Computed values

Crystal; Symmetry; System; Theory; Magnetic moment [μB/atom]
MnAgZnIn; P4mm; -; HISS; 1.04
Fe5SiAs; P4/mmm, No. 123; ε_biax = -2% in the (001) plane; PBEsol; 1.28